* CuGaO2 in Cmc21, at 2.5 GPa: PBEsol a 3.150 angstrom, cell parameter along the b axis 5.830 angstrom, unit cell dimension c 9.748 angstrom, density 6.132 g/cc, mean NN distance 1.869 angstrom [measured: CuGaO2 (R-3m) at ambient pressure: density = 6.034 g/cm³ (X-ray)]
* In4Ga3AlN8 in P-4, +1% biaxial strain in the (001) plane: PBEsol a 4.776 angstrom, unit cell dimension c 9.296 angstrom, density 6.323 g/cc, mean NN distance 1.997 angstrom, shortest bond length from In to its first coordination sphere 2.142 angstrom, distance from indium to the furthest atom in its first coordination sphere 2.157 angstrom
* Al3PN2 in Cmc21, -1.5% uniaxial strain along [001]: PBE a 10.23 angstrom, cell parameter along the b axis 5.815 angstrom, unit cell dimension c 5.292 angstrom, density 2.951 g/cc, mean NN distance 1.990 angstrom, shortest bond length from N to its first coordination sphere 1.912 angstrom
* Cr2AlBi in P21, +3% biaxial strain in the (001) plane: LDA a 5.069 angstrom, cell parameter along the b axis 5.206 angstrom, unit cell dimension c 4.791 angstrom, density 8.931 g/cc, mean NN distance 2.531 angstrom, shortest bond length from Bi to its first coordination sphere 2.607 angstrom
* Nb3Mo3C4 in P4mm, at 7.5 GPa: r²SCAN a 3.106 angstrom, unit cell dimension c 12.42 angstrom, density 8.515 g/cc, mean NN distance 2.093 angstrom, shortest bond length from C to its first coordination sphere 2.039 angstrom, distance from carbon to the furthest atom in its first coordination sphere 2.198 angstrom
* kesterite-type CZTS, -0.8% biaxial strain in the (001) plane: r²SCAN a 5.370 angstrom, unit cell dimension c 10.93 angstrom, density 4.632 g/cc, mean NN distance 2.317 angstrom, shortest bond length from S to its first coordination sphere 2.294 angstrom, distance from sulfur to the furthest atom in its first coordination sphere 2.434 angstrom [measured: unstrained Cu2ZnSnS4 (kesterite, I-4): density = 4.6 g/cm³ (X-ray density from cell and atomic weights, approximate); unstrained Cu2ZnSnS4 (tetragonal, I-4): a = 5.427 Å]
* Nb2CN in R-3m: PBEsol a 3.128 angstrom, unit cell dimension c 15.33 angstrom, density 8.122 g/cc, mean NN distance 2.188 angstrom, shortest bond length from N to its first coordination sphere 2.265 angstrom, distance from nitrogen to the furthest atom in its first coordination sphere 2.265 angstrom
* GeSb2Se2Te2, ultrathin sheet: PBEsol a 4.061 angstrom, mean NN distance 2.838 angstrom, thickness excluding van der Waals radii 10.73 angstrom, shortest bond length from Se to its first coordination sphere 2.631 angstrom, distance from selenium to the furthest atom in its first coordination sphere 2.781 angstrom